1. trigonal Ti₂Si₂WC₅ [P3m1, No. 156]: r2SCAN reflectance R at λ = 589 nm 34.89 %, optical constant n at 589 nm 3.416, imaginary part of the refractive index at 589 nm 1.219, optical constant n at 193 nm 2.053, imaginary part of the refractive index at 193 nm 1.600